Simulation summary

Q: What does r2SCAN give for the 119Sn Mössbauer effect in Na3Li4Sn2 (P-3m1)?
A: The isomer shift against CaSnO3 or SnO2 (Sn) is 1.90 mm/s, the quadrupole splitting (Sn) is 0.05 mm/s, the field gradient Vzz (Sn) is -0.60 ×10²¹ V/m² and the field gradient's asymmetry (Sn) is 0.00.